First-principles data

rev-vdW-DF2 predicts that adsorbed SiBr2I2 on Si-terminated C54-TiSi2(111) (remark: this method missed its lab check) has an adsorption energy (negative values indicate binding) of -0.68 eV and a formation energy relative to HBr(g), SiH4(g), HI(g) and H2(g) of -3.50 eV.

hybrid DFT (HSE06) gives N-doped amorphous In-Ga-O (one N_O, In:Ga = 3:1) (at an O position whose bonds measured 1.89 and 1.98 Å to Ga and 2.15 and 2.45 Å to In before the defect was created) (remark: a learned potential made the glass; not checked against measurements, and a related check on crystals missed; one site in one model) a ΔE for filling V_O with ½N2 (q = 0 → -1, EF = E_CBM, negative if favorable) of 0.09 eV and a ΔE for filling V_O with ½N2 (q = +2 → -1, EF = E_CBM, negative if favorable) of 1.74 eV.

optB88-vdW//r2SCAN+rVV10 predicts that MoCl5 adsorbed on a full inhibitor layer of pyridine (bound by pyridine → C5H4N* + ½ H2; 4.5 per nm²), less one molecule per cell, on clean TiN(100) (supercell area of 1.78 nm²) (remark: not checked against measurements) has an adsorption energy for molecular (undissociated) adsorption, negative if favourable of -2.88 eV.

scalar-relativistic r2SCAN gives the Cu–Tc pair (neutral atoms, isolated) (lowest-energy state found, with respect to the isolated atoms) (remark: not checked against measurements) an energy relative to the separated atoms at R = 0.7 Å of 561.9 eV and an energy relative to the separated atoms at R = 0.8 Å of 322.3 eV.

transition-state theory on optB88-vdW//r2SCAN+rVV10 predicts that tetrakis(dimethylamido)molybdenum adsorbed on a full inhibitor layer of acetic acid (bound by AcOH + NH2* → C2H3O2* + NH3; 4.3 per nm²) on amorphous Si3N4 film surface with NH2 and NH site densities of 4.3 and 4.3 nm⁻², respectively (A = 1.16 nm², P = 10 Pa) (remark: not checked against measurements; one patch of a glass that a learned potential made; the slab has a lower form; with estimated vibrations) has a base-10 logarithm of the equilibrium fractional coverage of the intact adsorbate at 250 °C, without reactions of -6.5.

r2SCAN+rVV10 predicts that the band of the wag of SiH2 bonded to Cl and Si (one mode per cell) at the reacting site after the step SiH2Cl2(g) → SiH2Cl* + Cl* (at two bonded surface atoms (bare Si and bare Si)) on otherwise H-passivated (110) surface of Si (simulation cell of 1.3 nm²) (remark: the product may have lower forms) has a harmonic wavenumber of 809 cm-1 and a harmonic vibrational frequency upon H-to-D isotopic substitution of 605 cm-1.

ωB97M(2)//PBE0-D3(BJ) predicts that the gas-phase reaction Sr(NEtMe)2 → SrH(NEtMe) + MeN=CHMe (remark: not checked against measurements) has a ΔH_rxn at 298 K of 152.2 kJ/mol.

transition-state theory on HSE06-D3(BJ)//r2SCAN+rVV10 gives dichlorobis(cyclopentadienyl)hafnium adsorbed on amorphous SiO2 with 4.1 OH per 100 Å² of surface (A = 1.45 nm², P = 10 Pa) (remark: not checked against measurements; one patch of a glass that a learned potential made; the reference surface relaxed to a lower form; the slab has a lower form) a base-10 logarithm of the equilibrium fractional coverage of the intact adsorbate at 250 °C, without reactions of -0.8.

B2GP-PLYP-D3(BJ)//ωB97X-D3(BJ) predicts that the gas-phase dissociative electron attachment e⁻ + AlMe3(C2H4) → AlMe2(C2H4)⁻ + CH3 (remark: not checked against measurements) has a thermodynamic threshold (T = 0 K) of 1.43 eV.

rev-vdW-DF2 predicts that the reaction TaI* → Ta* + I* on N-terminated ε-TaN(10-11) (remark: this method puts whole depositions too far uphill) has an energy of reaction with all species adsorbed separately of 0.25 eV.

RPBE + transition-state theory with r2SCAN vibrations predicts that Al5Mo (R-3c) (stoichiometric compound) (remark: the same calculation in r2SCAN missed its lab check on diffusion in compounds; a lower path may exist) has an activation energy for net-transport (non-tracer) diffusion of whole formula units in the basal plane at 300 °C of 4.49 eV, a log10 of the mass-transport (not tracer) diffusion coefficient of whole formula units in cm²/s at 100 °C in the basal plane of -58.3, a log10 of the mass-transport (not tracer) diffusion coefficient of whole formula units in cm²/s at 300 °C in the basal plane of -37.2 and a log10 of the mass-transport (not tracer) diffusion coefficient of whole formula units in cm²/s at 400 °C in the basal plane of -31.3.

ωB97X-D3(BJ) predicts that an intermediate of the gas-phase reaction Mo(MeCp)(CO)2(NO) + Si(NH2)4 → Mo(NH2)(CO)2(NO) + Si(NH2)3(cyclo[C(CH3)CHCHCHCH]) (singlet, with both the old and the new bonds; second reactant: a molecular model of an amino group; surface modeled: silicon nitride) has a r_Mo–C (bond cleaved in the reaction) of 2.48 Å, a Mo-C MBO (bond broken on reaction) of 0.78, a r_Si–N (bond cleaved in the reaction) of 1.99 Å, a Si-N MBO (bond broken on reaction) of 0.73, a Mo–N distance (bond formed in the reaction) of 2.20 Å and a Mayer bond order for the molybdenum–nitrogen bond established in the course of the reaction of 0.52.

HSE06 on r2SCAN geometries gives an In atom (bonded to 5 O at 2.08 to 2.29 Å) in a-InGaZnO (In:Ga:Zn = 2:1:1) (non-defective cell, melt-quench realization 5) (remark: such values missed their lab check, which had only other elements; a learned potential made the glass) a ¹¹⁵In nuclear quadrupole coupling constant (C_Q) of 123 MHz.

r2SCAN+rVV10 gives one In atom on freestanding single-layer h-BN with an isolated B monovacancy (remark: this method missed its lab check) an adsorption energy at the most stable site, relative to the isolated atom (positive = bound) of 5.90 eV, a saddle-point energy for passing through, measured from the free-atom limit of -4.71 eV, an energy relative to bulk In at its deepest site of -3.25 eV, a transition-state energy of through-layer migration, bulk indium as reference of -2.06 eV, an energy change from an adatom on the pristine sheet to the most stable site of -5.58 eV and an ETS for penetration vs. adatom on the pristine sheet of -4.38 eV.

transition-state theory on HSE06-D3(BJ)//r2SCAN+rVV10 gives the reaction Si2H6(g) → SiH3* + SiH3* (dissociative adsorption) at the two atoms of one dimer (bare Si and bare Si) on H-passivated Si(001)-2×1, except at the reaction site, with a single subsurface Ge atom just below that site (surface supercell of 2.36 nm²) (remark: r2SCAN+rVV10 missed its lab check on barriers) a log10(rate/s⁻¹) per free site from the gas at 1 Torr, 400 °C of 2.8, a log10(rate/s⁻¹) per free site from the gas at 1 Torr, 600 °C of 2.6, a log10(rate/s⁻¹) per free site from the gas at 1 Torr, 800 °C of 2.5, a log10(rate/s⁻¹) per free site from the gas at 1 Torr, 1000 °C of 2.4, a log10 k_ads→TS (k in s⁻¹) at 400 °C of 9.3 and a log10 k_ads→TS (k in s⁻¹) at 600 °C of 10.0.

r2SCAN+rVV10 gives a Ba-on-Mo substitution in 2H-molybdenum(IV) sulfide (P63/mmc) a dNN(Ba–S) at q = +1 of 2.64 Å, an off-centre displacement of the Ba atom at charge +1 of 1.10 Å, a dNN(Ba–S) at q = -2 of 2.76 Å and an off-centre displacement of the Ba atom at charge -2 of 0.06 Å.